Crystal & Space group & Functional & Remark & Magnetic moment [μB/atom] \\
\hline
MnTi3O6 & P1 & r2SCAN+U & the magnetic order is undecided & 0.3 \\
Ge9Te2 & P-4m2 & r2SCAN+rVV10 & - & 0.0 \\
trigonal PbSbTeSeI & P321 & r2SCAN+rVV10 & - & 0.0 \\
tetragonal Li$_4$KCsSe$_2$S & P4/nmm & HSEsol & - & 0.0 \\
tetragonal Pd$_2$SrBaB$_2$N$_2$ & P4/nmm & r²SCAN & - & 0.0 \\
Li2Ni2B & P4/mbm & r²SCAN & - & 0.0 \\
GaAlTe2 & Cm & optB86b-vdW & - & 0.0 \\
Li2Ca6Mg3ZrS12 & Cm & r2SCAN+rVV10 & - & 0.0 \\
tetragonal Al$_7$Zn$_{16}$Ag$_7$Tl$_2$Te$_{32}$ & P$\bar{4}$2m & HSE06 & - & 0.0 \\
hexagonal MoZrC$_2$ & P6$_3$/mmc & r²SCAN & - & 0.0 \\
hexagonal Tl$_2$GeO$_3$ & P6$_3$/mmc & HSEsol & - & 0.0 \\
YRu6As4 & P-6m2 & r²SCAN & - & 0.0 \\
tetragonal Al$_2$MnTi & P4/mmm & r²SCAN & the magnetic order is undecided & 0.8 \\
NaTa2Sb & P4/nmm & r2SCAN+rVV10 & - & 0.0 \\
tetragonal Pm$_{31}$CaN$_{31}$S & I4mm & r²SCAN & 4f moments left out & 0.0 \\
tetragonal Bi$_2$Sr$_3$BaO & I4mm & r2SCAN+rVV10 & - & 0.0 \\
trigonal AgBa$_2$Na$_3$Te$_4$ & P$\bar{3}$m1 & r2SCAN+rVV10 & - & 0.0 \\
cubic SnFeHf & F$\bar{4}$3m & r²SCAN & - & 0.6 \\
orthorhombic VGaO$_4$ & Cmcm & r2SCAN+U & - & 0.0 \\
monoclinic Ir$_3$SrO$_6$ & C2/m & HSE06 & the magnetic order is undecided & 0.1 \\
NaLa2Sb2TeSeI & P4/nmm, no. 129 & r2SCAN+rVV10 & - & 0.0 \\
Sr4AsI5 & P2/m & vdW-DF-cx & - & 0.0 \\
tetragonal AlZnMgCuSe$_4$ & I$\bar{4}$ & r²SCAN & - & 0.0 \\
orthorhombic MoZnO$_4$ & Cmcm & r²SCAN & - & 0.0 \\
monoclinic Zn$_3$BiBa$_5$KGe$_5$O$_{21}$ & P2$_1$ & r2SCAN+U & - & 0.0 \\
tetragonal N$_2$O$_3$ & P$\bar{4}$2$_1$m & r2SCAN+rVV10 & - & 0.0 \\
tetragonal AlLi$_8$ & I4/mmm & r²SCAN & - & 0.0 \\
Sc3HfTaSnB8Sb & P3m1 & r²SCAN & - & 0.0 \\
rhombohedral Zr$_2$ScN$_2$ & R$\bar{3}$m & r²SCAN & the magnetic order is undecided & 0.1 \\
cubic CoMoGe & F$\bar{4}$3m & r²SCAN & - & 0.3 \\
BaYAc2SbTe3 & P4/mmm & r2SCAN+rVV10 & - & 0.0 \\
monoclinic Zn$_{12}$Sr$_5$TlO$_{18}$ & Pm & HSEsol & - & 0.0 \\